Calculated properties

Q: What does r²SCAN give for a neutral N vacancy (next to 4 Nb and 2 Ti) in Ti2NbCN2 in I4mm (54-atom cell)?
A: The mean outward shift of the defect site's first shell of neighbours is -0.036 Å and the largest shift of a host atom is 0.071 Å.

Q: What does rVV10 give for the neutral Hg vacancy in trigonal mercury phosphide HgP₂ in P-3m1, No. 164 (27-atom cell)?
A: The mean outward shift of the defect site's first shell of neighbours is -0.038 Å and the largest shift of a host atom is 0.089 Å.

Q: What does r²SCAN give for a neutral Ir vacancy (site 3 of 3) in Hf2Ir5Pt in Pbam (32-atom cell)?
A: The mean outward shift of the defect site's first shell of neighbours is -0.021 Å and the largest shift of a host atom is 0.092 Å.

Task: estimate the r²SCAN result for a neutral In vacancy in InGaP2 in R-3m (32-atom cell).
Answer: mean outward shift of the defect site's first shell of neighbours -0.032 Å and largest shift of a host atom 0.598 Å

Task: estimate the PBEsol result for the neutral Ag vacancy (site 2 of 3) in monoclinic silver fluoride Ag₅F₆ in C2/m, No. 12 (33-atom cell).
Answer: mean outward shift of the defect site's first shell of neighbours -0.006 Å and largest shift of a host atom 0.326 Å

Q: What does r²SCAN give for the neutral Mg vacancy (site 2 of 2) in orthorhombic Mg-Au compound Mg₂Au in Pnma, No. 62 (24-atom cell)?
A: The mean outward shift of the defect site's first shell of neighbours is -0.072 Å and the largest shift of a host atom is 0.510 Å.

Q: What does r²SCAN give for the neutral Sc vacancy in orthorhombic scandium iridium indium oxide Sc₂IrInO₈ in Cmmm, No. 65 (24-atom cell)?
A: The mean outward shift of the defect site's first shell of neighbours is 0.112 Å and the largest shift of a host atom is 0.148 Å.

Task: estimate the r²SCAN result for neutral antisite Au on the Cu sublattice (next to 2 Ag, 3 Au, 2 Cu and 3 Sn) in monoclinic Ag-Au-Cu-Sn compound AgAu₃Cu₂Sn₂ in Pm, No. 6 (32-atom cell).
Answer: mean outward shift of the defect site's first shell of neighbours 0.084 Å and largest shift of a host atom 0.223 Å

Task: estimate the r²SCAN result for the neutral Ca vacancy (13-fold site) in triclinic calcium indium nitride Ca₉In₄N in P-1, No. 2 (28-atom cell).
Answer: mean outward shift of the defect site's first shell of neighbours -0.017 Å and largest shift of a host atom 0.310 Å

Task: estimate the r²SCAN result for the neutral Au vacancy (10-fold site) in tetragonal gold silver antimonide Au₅AgSb in P4/mmm, No. 123 (28-atom cell).
Answer: mean outward shift of the defect site's first shell of neighbours -0.073 Å and largest shift of a host atom 0.454 Å

Q: What does r²SCAN give for the neutral Ga vacancy (site 2 of 8) in triclinic Ga₈P₇As in P1, No. 1 (32-atom cell)?
A: The mean outward shift of the defect site's first shell of neighbours is -0.068 Å and the largest shift of a host atom is 0.100 Å.

Q: What does r²SCAN give for the neutral In vacancy (site 1 of 2) in triclinic AlIn₂BSb₄ in P1, No. 1 (32-atom cell)?
A: The mean outward shift of the defect site's first shell of neighbours is -0.423 Å and the largest shift of a host atom is 0.670 Å.

Task: estimate the r²SCAN result for a neutral Mg-on-Ge antisite in Mg2Rh3Ge2 in R-3m (28-atom cell).
Answer: mean outward shift of the defect site's first shell of neighbours 0.047 Å and largest shift of a host atom 0.102 Å

Task: estimate the r²SCAN result for the neutral Ag vacancy (site 1 of 2) in tetragonal lithium silver iodide LiAg₃I₄ in I-42m, No. 121 (32-atom cell).
Answer: mean outward shift of the defect site's first shell of neighbours -0.131 Å and largest shift of a host atom 0.132 Å

Task: estimate the r2SCAN+rVV10 result for the neutral S vacancy (site 2 of 3) in hexagonal MoW₃S₆Se₂ in P-6m2, No. 187 (36-atom cell).
Answer: mean outward shift of the defect site's first shell of neighbours -0.046 Å and largest shift of a host atom 0.047 Å

Task: estimate the r²SCAN result for a neutral Ni vacancy (site 2 of 2) in Ni3GeSe4 in I-42m (32-atom cell).
Answer: mean outward shift of the defect site's first shell of neighbours -0.047 Å and largest shift of a host atom 0.055 Å